First-principles data

When Zr2Sb in Pnma is calculated with DFT (r2SCAN), the colour CIELAB (L*) is 75, the colour CIELAB (a*) is 0.00, the colour CIELAB (b*) is 2 and the colour CIELAB (C*) is 2.

When orthorhombic SrPdGa₃ in Cmcm is calculated with DFT (r2SCAN), the colour CIELAB (L*) is 82, the colour CIELAB (a*) is -1, the colour CIELAB (b*) is 11 and the colour CIELAB (C*) is 11.

When orthorhombic KTh₂Se₆ in Immm is calculated with r²SCAN+rVV10, the colour CIELAB (L*) is 61, the colour CIELAB (a*) is 4, the colour CIELAB (b*) is 9 and the colour CIELAB (C*) is 10.

When tetragonal Ti₂MoRh in P4/mmm is calculated with DFT (r2SCAN), the colour CIELAB (L*) is 83, the colour CIELAB (a*) is 1, the colour CIELAB (b*) is 2 and the colour CIELAB (C*) is 2.

When tetragonal Mg₂PdIn₈ in P4/mmm is calculated with DFT (r2SCAN), the colour CIELAB (L*) is 94, the colour CIELAB (a*) is 0.00, the colour CIELAB (b*) is 0.00 and the colour CIELAB (C*) is 0.00.

We ran DFT (r2SCAN) on monoclinic Zr₈Co₂Zn in C2/m and found that its colour CIELAB (L*) is 79, its colour CIELAB (a*) is 1, its colour CIELAB (b*) is 0.00 and its colour CIELAB (C*) is 1.

When tetragonal Sr₂PdCu₃Sb₄ in P4̄m2 is calculated with DFT (r2SCAN), the colour CIELAB (L*) is 67, the colour CIELAB (a*) is 3, the colour CIELAB (b*) is -7 and the colour CIELAB (C*) is 7.

When orthorhombic TaCu in Pmmn is calculated with DFT (r2SCAN), the colour CIELAB (L*) is 78, the colour CIELAB (a*) is 3, the colour CIELAB (b*) is -3 and the colour CIELAB (C*) is 4.

When Ca3In3Ga8 in Immm is calculated with DFT (r2SCAN), the colour CIELAB (L*) is 85, the colour CIELAB (a*) is 1, the colour CIELAB (b*) is -1 and the colour CIELAB (C*) is 1.

When monoclinic Sr₃Pt₄In₂ in C2/m is calculated with DFT (r2SCAN), the colour CIELAB (L*) is 76, the colour CIELAB (a*) is -1, the colour CIELAB (b*) is 8 and the colour CIELAB (C*) is 8.

When Zr3Pt3ZnAl2 in Amm2 is calculated with DFT (r2SCAN), the colour CIELAB (L*) is 80, the colour CIELAB (a*) is 0.00, the colour CIELAB (b*) is 6 and the colour CIELAB (C*) is 6.

We ran r²SCAN+rVV10 on monoclinic LaY₂ScAs₄ in P2/m and found that its colour CIELAB (L*) is 67, its colour CIELAB (a*) is 0.00, its colour CIELAB (b*) is 1 and its colour CIELAB (C*) is 1.

When trigonal Zr₉O₂N₄ in P3̄c1 is calculated with DFT (r2SCAN), the colour CIELAB (L*) is 72, the colour CIELAB (a*) is 3, the colour CIELAB (b*) is 3 and the colour CIELAB (C*) is 4.

We ran DFT (r2SCAN) on HfFe4Sn in F-43m and found that its colour CIELAB (L*) is 81, its colour CIELAB (a*) is 1, its colour CIELAB (b*) is 6 and its colour CIELAB (C*) is 6.

When monoclinic V₆BC₃ in P2₁/m is calculated with DFT (r2SCAN), the colour CIELAB (L*) is 79, the colour CIELAB (a*) is 0.00, the colour CIELAB (b*) is 3 and the colour CIELAB (C*) is 3.

When tetragonal Sc₂Ru₅B₂As in P4/mbm is calculated with DFT (r2SCAN), the colour CIELAB (L*) is 73, the colour CIELAB (a*) is 3, the colour CIELAB (b*) is 0.00 and the colour CIELAB (C*) is 3.

When tetragonal Li₄Au₂CdAl in P4̄m2 is calculated with DFT (r2SCAN), the colour CIELAB (L*) is 94, the colour CIELAB (a*) is -1, the colour CIELAB (b*) is 9 and the colour CIELAB (C*) is 10.

When Hf in P63/mmc is calculated with DFT (r2SCAN), the colour CIELAB (L*) is 75, the colour CIELAB (a*) is 5, the colour CIELAB (b*) is 1 and the colour CIELAB (C*) is 5.

When SrAg4Zn2 in I4/mmm is calculated with DFT (r2SCAN), the colour CIELAB (L*) is 89, the colour CIELAB (a*) is -1, the colour CIELAB (b*) is 3 and the colour CIELAB (C*) is 3.

We ran r²SCAN+rVV10 on tetragonal Ba₅SnI₄ in I4/m and found that its colour CIELAB (L*) is 54, its colour CIELAB (a*) is 3, its colour CIELAB (b*) is 4 and its colour CIELAB (C*) is 5.

We ran DFT (r2SCAN) on Nb5Ir7 in Pmm2 and found that its colour CIELAB (L*) is 81, its colour CIELAB (a*) is 1, its colour CIELAB (b*) is 1 and its colour CIELAB (C*) is 1.

When Ca2IrAuC in P4/mmm is calculated with DFT (r2SCAN), the colour CIELAB (L*) is 72, the colour CIELAB (a*) is -1, the colour CIELAB (b*) is 3 and the colour CIELAB (C*) is 3.

We ran DFT (r2SCAN) on tetragonal Ni₁₂AlAs₃ in P4/mmm and found that its colour CIELAB (L*) is 85, its colour CIELAB (a*) is -1, its colour CIELAB (b*) is 10 and its colour CIELAB (C*) is 10.

When hexagonal La₂NiPdP₂ in P6̄m2 is calculated with DFT (r2SCAN), the colour CIELAB (L*) is 72, the colour CIELAB (a*) is -7, the colour CIELAB (b*) is 9 and the colour CIELAB (C*) is 12.